According to DFT-r2SCAN, Mg4ZnSe5 [R3m] has a computed direct band gap of 2.549 eV. At the DFT-HSE06 level, the K4NaAt5(11-20) surface [R-3m] (7.5 Å thick film) shows a computed direct band gap of 3.431 eV. At the HISS level, the Mg2AgGaSe4(100) surface [I-42m] (8.9 Å thick film) shows a computed direct band gap of 2.470 eV. According to DFT-HSE06, the (001) surface of MgSi2O5 [Cmcm] (14.4 Å film) has a computed direct band gap of 5.324 eV. According to DFT-HSE06, the AgGaOS(110) surface [P2_1/c] (9.2 Å thick film) has a computed direct band gap of 2.686 eV. At the DFT-r2SCAN level, the Ga2Si2O7(010) surface [P2_1/c] (14.1 Å thick film) shows a computed direct band gap of 3.604 eV. According to DFT-HSE06, the Ir2Si(001) surface [Pnma] (3.8 Å thick film) (remark: doubtful) has a computed direct band gap of 0.544 eV. At the r²SCAN+D4 level, B2S2O9 [C2] shows a computed direct band gap of 8.002 eV. At the DFT-r2SCAN level, the (010) surface of In3GaNAs3 [Cm] (10.1 Å film) shows a computed direct band gap of 0.682 eV. According to N12-SX, the (110) surface of RaO [Fm-3m] (16.0 Å film) has a computed direct band gap of 2.176 eV. At the DFT (LDA) level, the NaBeP(11-20) surface [P-6m2] (3.7 Å thick film) shows a computed direct band gap of 1.039 eV. At the DFT-HSE06 level, the (001) surface of tolovkite (IrSbS) [P213] (12.1 Å film) shows a computed direct band gap of 1.085 eV.